Simulation summary

formula & symmetry & case & method & distance from the Sr atom to its nearest neighbour, O (charge +1) [Å] & displacement of the Sr atom from the lattice site (charge +1) [Å] & distance from the Sr atom to its nearest neighbour, O (charge 0) [Å] & displacement of the Sr atom from the lattice site (charge 0) [Å] & distance from the Sr atom to its nearest neighbour, O (charge -2) [Å] & displacement of the Sr atom from the lattice site (charge -2) [Å] \\
\hline
ordered Hf$_{0.5}$Zr$_{0.5}$O$_2$ & P-1, no. 2 & point defect Sr$_{\mathrm{Zr}}$, alloy with ordered site occupancies & DD-RSH-CAM & 2.25 & 0.25 & 2.27 & 0.19 & 2.27 & 0.10 \\